Computed values

Y8CTe3S3 (space group R-3m)
functional: r2SCAN+rVV10
mean atoms-in-molecules (AIM) basin volume for Y: 18.4 Å3
mean atoms-in-molecules (AIM) basin volume for C: 21.9 Å3
mean atoms-in-molecules (AIM) basin volume for Te: 41.0 Å3
mean atoms-in-molecules (AIM) basin volume for S: 29.7 Å3

Sc2Zr4Sn3N3 (space group C2/c)
functional: r²SCAN
scandium electric field gradient (V_zz): 1.00 ×10²¹ V/m²
EFG asymmetry parameter η at the Sc site: 0.05
magnitude of C_Q(Sc): 5.35 MHz
highest Sc NQR frequency: 1.15 MHz

intermetallic ScHf2Pd3 (space group Imma, no. 74)
functional: r²SCAN
worst-axis ρ_0λ: 17.1 ×10⁻¹⁶ Ω m²

intermetallic La5Ga2Sn5 (space group C2/m, no. 12)
functional: r²SCAN
CIE L*: 76
CIELAB a* (+ red, − green): 1
b*: 2
C*: 2

intermetallic Ba2CuAg (space group R3m, no. 160)
functional: r2SCAN+rVV10
mean Bader charge on barium atoms: 0.78 e
mean Bader charge on copper atoms: -0.66 e
mean Bader charge on silver atoms: -0.91 e

Cu8Zn2Ga (space group Immm)
functional: r²SCAN
4p orbital population per Ga atom (occupied states): 3.0
occupied Ga 4p band centre relative to E_F: -4.11 eV

barium iridium boride BaIrB (space group Cmce, no. 64)
functional: r²SCAN
average volume per atom: 21.6 Å^3/atom

La6Bi3AsTe2 (space group C2/m, no. 12)
functional: r2SCAN+rVV10
plasma frequency ω_p: 3.09 eV
root-mean-square Fermi velocity: 5.78 ×10⁵ m/s
ρ_0 × λ: 31.0 ×10⁻¹⁶ Ω m²
ω_p,min: 3.06 eV
max. plasma freq.: 3.12 eV
resistivity–mean free path product along the best axis: 30.0 ×10⁻¹⁶ Ω m²

BaSrMo2O8 (space group I-4m2)
functional: r²SCAN
magnitude of C_Q(Sr): 11.6 MHz
highest Sr NQR frequency: 1.94 MHz

intermetallic Ti2Ni9Pd (space group P4/mmm, no. 123)
functional: r²SCAN
average volume per atom: 11.5 Å^3/atom

intermetallic Sc4CoAl (space group F-43m, no. 216)
functional: r²SCAN
enthalpy of formation: -0.28 eV atom⁻¹

intermetallic Sc2Zn2In (space group Cmmm, no. 65)
functional: r²SCAN
CIE L*: 74
CIELAB a* (+ red, − green): 2
b*: 4
C*: 5

intermetallic MnPdPtGa (space group I-4m2, no. 119)
functional: r²SCAN
distance between the nearest manganese and palladium atoms: 2.68 angstrom
distance between the nearest manganese and platinum atoms: 2.68 angstrom
distance between the nearest palladium and gallium atoms: 2.68 angstrom

intermetallic TaFe (space group Pm-3m, no. 221)
functional: r²SCAN
size of the spin moment per tantalum atom with spin-orbit interaction included: 0.30 Bohr magnetons
size of the spin moment per iron atom with spin-orbit interaction included: 1.60 Bohr magnetons
net spin moment with SOC: 1.00 μB per formula unit

Y2VCoSi2C (space group Cm)
functional: r²SCAN
absorptive part of the interband relative permittivity at 3 eV: 14
absorptive part of the interband relative permittivity at 5 eV: 8.1

lanthanum gallium germanide La2Ga2Ge (space group C2/m, no. 12)
functional: r²SCAN
real part ε_1 of the complex permittivity for 633 nm light: 3.4
imaginary relative permittivity (2nk) at 633 nm: 17

CaLaOsO6 (space group P312)
functional: r²SCAN
size of the spin moment per osmium atom with spin-orbit interaction included: 0.42 Bohr magnetons
net spin moment with SOC: 0.93 μB per formula unit

magnesium cobalt manganese oxide MgCo2Mn4O12 (space group C2, no. 5)
functional: r2SCAN+U+rVV10
remark: elastically unstable
elastic tensor component C44: -20.7 GPa
elastic tensor component C55: 18.0 GPa
elastic tensor component C66: 137 GPa
elastic tensor component C15: 2.1 GPa
elastic tensor component C25: 2.4 GPa
elastic tensor component C35: -0.2 GPa

intermetallic RhAg3Zn4 (space group P4/mmm, no. 123)
functional: r²SCAN
optical absorption per unit volume of a small spherical particle in water between 400 and 700 nm: 25 μm²/μm³
optical absorption per unit volume of a small spherical particle in water between 700 and 1350 nm: 2.6 μm²/μm³

barium manganese nitride Ba2MnN3 (space group Cmce, no. 64)
functional: r²SCAN
separation of the two highest valence bands in the VBM spin channel: 0.00 eV

Ca4Pt (space group Pm-3m)
functional: r²SCAN
platinum electric field gradient (V_zz): 0.00 ×10²¹ V/m²

Ca4AgBi (space group C2/c)
functional: r²SCAN
density of states at the Fermi energy: 0.46 per eV per atom

AgAuSb4 (space group P2/m)
functional: r2SCAN+rVV10
mean atoms-in-molecules (AIM) basin volume for Ag: 20.9 Å3
mean atoms-in-molecules (AIM) basin volume for Au: 24.0 Å3
mean atoms-in-molecules (AIM) basin volume for Sb: 25.9 Å3

rubidium strontium manganese iodide Rb2SrMnI6 (space group R-3, no. 148)
functional: r2SCAN+U+rVV10
enthalpy of formation: -1.49 eV atom⁻¹